AlB4N5 (Imm2) | HSE06+BSE | refractive index at 589 nm with excitons: 2.154